With DFT (r2SCAN), we obtain for PdNa4GeO6 (No. 5) a 4d orbital population per Pd atom (occupied states) of 8.0, a VBM-referenced center of mass of the occupied Pd 4d partial DOS of -3.32 eV, a 4s orbital population per Ge atom (occupied states) of 0.7, a VBM-referenced center of mass of the occupied Ge 4s partial DOS of -7.10 eV, a 4p orbital population per Ge atom (occupied states) of 0.9 and a VBM-referenced center of mass of the occupied Ge 4p partial DOS of -4.20 eV.
Calculations on Hf5ZnIn3 (P63/mcm) with DFT (r2SCAN) yield a 5d orbital population per Hf atom (occupied states) of 3.1, a mean energy of the filled hafnium 5d states measured from the Fermi level of -1.61 eV, a 3d orbital population per Zn atom (occupied states) of 9.9, a mean energy of the filled zinc 3d states measured from the Fermi level of -7.39 eV, a 5s orbital population per In atom (occupied states) of 1.1 and a mean energy of the filled indium 5s states measured from the Fermi level of -6.00 eV.
Calculations on PbPdCe (No. 189) with DFT (r2SCAN) yield a 5d orbital population per Ce atom (occupied states) of 2.0, a mean energy of the filled cerium 5d states measured from the Fermi level of -2.35 eV, a 4f orbital population per Ce atom (occupied states) of 1.2, a mean energy of the filled cerium 4f states measured from the Fermi level of -0.40 eV, a 4d orbital population per Pd atom (occupied states) of 9.2 and a mean energy of the filled palladium 4d states measured from the Fermi level of -3.43 eV.
With DFT (r2SCAN), we obtain for In3Zr4Hf2C3 (No. 15) a 5d orbital population per Hf atom (occupied states) of 2.9, a 4d orbital population per Zr atom (occupied states) of 2.9, a mean energy of the filled zirconium 4d states measured from the Fermi level of -2.43 eV, a 5s orbital population per In atom (occupied states) of 1.2, a mean energy of the filled indium 5s states measured from the Fermi level of -5.25 eV and a 5p orbital population per In atom (occupied states) of 2.2.